DFT results

- gas-phase ligand exchange between SiHCl3 and AlI3 to form SiCl3I and AlHI2: r2SCAN-D4//ωB97X-D3(BJ) (remark: not checked against measurements) enthalpy of reaction at 298 K 71.6 kJ mol⁻¹
- Al2La [Fd-3m], Al vacancy: r2SCAN + transition-state theory with r2SCAN vibrations (remark: this method missed its lab check on diffusion in compounds) log10(D_defect / cm² s⁻¹) at 300 °C -10.1
- the aqueous cleavage of the Ga-N bond of Ga(OH)2(H2O)-NH2 (a cluster model of GaN) by HF, 3 further explicit waters, etchant at 1 mol/L, a path on which the metal first binds the new group: ωB97M-V/C-PCM//B3LYP-D4 (remark: this method missed its lab check; includes the metal's uptake of water; the metal may hold too few waters) free energy of the pre-reaction complex with respect to the isolated reactants at 25 °C 19.2 kJ mol⁻¹, ΔG(separated reactants → TS1) for Ga-F formation with 3 H transfers at 25 °C 18.2 kJ mol⁻¹, Gibbs free energy of the intermediate (bond intact, new non-water ligand on the metal) relative to the separated reactants at 25 °C -18.9 kJ mol⁻¹, free energy of the second transition state (Ga–N bond breaking) relative to the isolated reactants at 25 °C 21.2 kJ mol⁻¹, Gibbs energy ΔG of the post-reactive complex relative to the reactants at infinite separation (25 °C) -25.6 kJ mol⁻¹
- pseudomorphic Ag on Rh(100): rev-vdW-DF2 (remark: the same calculation in r2SCAN+rVV10 missed its lab check on wetting) energy change per atom on transferring metal from its unstrained bulk to monolayer 1 (negative when it wets) -0.41 eV, differential formation energy per atom of monolayer 2 (reference: unstrained bulk metal) 0.04 eV, differential formation energy per atom of monolayer 3 (reference: unstrained bulk metal) 0.07 eV, γ(1 ML/substrate) − γ(bare substrate), with μ_metal = E_bulk -0.90 J/m^2, binding energy per atom of the first monolayer relative to free atoms (positive = bound) 3.17 eV, energy per atom to bury the first monolayer beneath the top substrate layer 1.09 eV
- amorphous Ga2O3, O atom (neighbours Ga at 1.88 Å (which has 5 O), Ga at 1.89 Å (5 O), Ga at 1.91 Å (5 O)), defect-free, quenched sample 4: r2SCAN (remark: not checked against measurements; a learned potential made the glass) initial-state chemical shift of the O 1s binding energy from its mean in the defect-free film -0.03 eV
- clean β-Si3N4(0001) slab, surface Si atom (bonded to 3 N, and to C of the adsorbate; 0.2 Å below the adsorbate-free surface's top heavy atom) beside intact adsorbed RuCp2, coverage 0.67 per nm²: PBEsol ΔSCF on r2SCAN+rVV10 geometries (remark: its lab check passed, but had no case like this; the surface is metastable, as it has a lower form; partly dissociated, with a bond stretched by over 18%) Si 2p3/2 XPS binding energy referred to the vacuum level of the surface before adsorption and calibrated to a single measured peak 106.55 eV, ΔBE(Si 2p3/2) vs. the substrate peak -0.18 eV
- α-cristobalite SiO2(101) with 4.9 single silanols per nm², Ta atom (in C8H24N4Ta; bonded to 4 N, and to O of the surface) of the adsorbed product of the step O-H* + Ta(NMe2)5 → O-Ta(NMe2)4* + HNMe2, coverage 0.61 per nm²: HSE06 ΔSCF on r2SCAN+rVV10 geometries (remark: not checked against measurements; the product may have lower forms; less sure for a transition metal in a compound) core-level Ta 4f7/2 binding-energy shift (relative to Ta bonded to 5 N in gaseous Ta(NMe2)5) 0.92 eV
- reaction C6H6* → CHCHCHCHCHCH* on Co(0001): r2SCAN+rVV10//rev-vdW-DF2 (remark: the same calculation in rev-vdW-DF2 missed its lab check) reaction barrier measured from the adsorbed reactant 1.00 eV, transition-state energy relative to the gas-phase reactant -0.61 eV
- gas-phase reaction Ni(CH2CHCH2)Cp → NiHCp + CH2CCH2: rev-vdW-DF2//PBE0-D3(BJ) (remark: the same calculation in ωB97M-V missed its lab check on main-group barriers; the saddle lies below the separated products; a bond opens before this saddle, over an unknown barrier; the products need a change of spin) activation enthalpy at 298 K (one step) 123.4 kJ mol⁻¹
- bare (110)-oriented tungsten surface, Cl atom (in AlCl; bonded to Al) of reacted AlCl3 (split into AlCl (on W) and 2 × Cl (on W)), coverage 0.88 per nm²: r2SCAN+rVV10 (remark: other products may be lower) bond distance R(Cl–Al) 2.10 Å, z − z(top heavy atom of the adsorbate-free surface) 4.1 Å
- CH3 adsorbed on Al-terminated RuAl(100) precovered with 16.7 O per nm², 1.07 nm² cell: rev-vdW-DF2 (remark: the surface itself rearranges; the layer rearranges into a lower form than its reference; an adsorbed state may be short-lived; the layer has a lower arrangement that the search missed) d_min(C–Al), adsorbate C to surface Al 2.04 Å, longest C-H bond length in the adsorbate 1.12 Å
- a-InGaZnO4 at a low density of 5.53 g/cm³, O atom (bonded to 1 In and 2 Ga; to 1 In, 2 Ga and 1 Zn without the defect; 2.85 Å from the defect) at interstitial H (charge -1; as a hydroxyl; nearest metals Ga at 2.4 Å, Zn at 2.5 Å, Ga at 2.7 Å, In at 2.9 Å and Zn at 3.0 Å): HSE06 on r2SCAN geometries (remark: such values missed their lab check; a learned potential made the glass; metals trap two of the electrons, and in HSE06 such forms are almost never as stable as charge +1; includes a lasting rearrangement of the glass; the sign means little, as η is near 1) electric quadrupole coupling constant C_Q of the O-17 nucleus 4.60 MHz